Computed values

* Rb₄Au₂O [C2/m], (010)-oriented surface, slab thickness = 10.8 Å: HSE06 electron affinity (EA) 1.7 eV
* tetragonal BaMoO₄, (001)-oriented surface, slab thickness = 9.5 Å: r²SCAN+rVV10 electron affinity (EA) 2.8 eV
* In₃Ga₂As₂Sb₃ [I4̄m2], (100)-oriented surface, slab thickness = 8.7 Å: SOGGA electron affinity (EA) 4.1 eV
* Mg₂CdZn₂Te₅ [I4̄m2], (100)-oriented surface, slab thickness = 8.9 Å: AM05 electron affinity (EA) 3.3 eV
* SiGe [C2], (100)-oriented surface, 3.5 Å slab, dangling bonds saturated with H: PBEsol electron affinity (EA) 2.7 eV
* Ba₂Se₃ [I4₁md], (110)-oriented surface, slab thickness = 6.4 Å: rev-vdW-DF2 electron affinity (EA) 3.1 eV
* KBiS₂ [P3̄m1], (101̄0)-oriented surface, slab thickness = 14.0 Å: r2SCAN electron affinity (EA) 3.4 eV
* Sb₂Se₃ [P2₁/m], (010)-oriented surface, slab thickness = 4.0 Å: HISS electron affinity (EA) 3.4 eV [experiment: Sb2Se3 (Pnma): electron affinity 4.15 eV]
* Sr₂ZrSnO₆ [P2₁/c], (010)-oriented surface, slab thickness = 5.8 Å: r2SCAN electron affinity (EA) 1.8 eV
* SbGaSe₂Te [Pm], free-standing 2D crystal, 1 monolayer: r²SCAN+D3(BJ) (remark: doubtful) electron affinity (EA) 4.9 eV
* CaPS3, neutral Ca vacancy in a sheet, 40-atom cell: LDA (remark: doubtful) electron affinity (EA) 6.8 eV
* RbNbS3 [Cmc21], (010) surface, 6.1 Å film: HSE06 electron affinity (EA) 4.3 eV
* SrCa₈Bi₆ [R3̄], (101̄1)-oriented surface, slab thickness = 14.8 Å: PBEsol+D3(BJ) electron affinity (EA) 2.9 eV
* Ag₂AuGaF₆ [C2/m], (010)-oriented surface, slab thickness = 12.8 Å: PBEsol electron affinity (EA) 5.1 eV
* SrCu2Se2 [P-3m1], (11-20) surface, 8.2 Å film: HSE06 electron affinity (EA) 2.5 eV
* Mg5STe4 [I-4m2], (100) surface, 9.0 Å film: optB86b-vdW (remark: doubtful: the cells may differ in a second way, such as a distortion that only some of them made, so their differences needn't come from the stated change) electron affinity (EA) 3.5 eV
* MgCuP [F-43m], (110) surface, 8.2 Å film: r2SCAN electron affinity (EA) 2.8 eV
* LiBeN [P2₁/c], (001)-oriented surface, slab thickness = 4.7 Å: PBEsol+D3(BJ) electron affinity (EA) 3.9 eV
* KBaSb [P63/mmc], (11-20) surface, 8.9 Å film: PBEsol electron affinity (EA) 2.6 eV
* Sr₃SeTe₂ [Immm], (100)-oriented surface, slab thickness = 9.1 Å: mTASK electron affinity (EA) 0.7 eV
* Bi5SbS4Te5 [Cm], sheet, 1 layer: HISS+SOC electron affinity (EA) 5.4 eV
* Ge₃As₂P [C2/m], free-standing 2D crystal, 2-layer slab: r²SCAN+D3(BJ) electron affinity (EA) 3.9 eV
* CaI₂ [R3̄m], free-standing 2D crystal, 1 monolayer: r²SCAN+rVV10 electron affinity (EA) 2.7 eV
* GaP [P4₂/mnm], (100)-oriented surface, slab thickness = 13.3 Å: r2SCAN electron affinity (EA) 3.9 eV [experiment: GaP (F-43m): electron affinity 3.4 eV ((100) face, cleaned and annealed surface, UV photoemission)]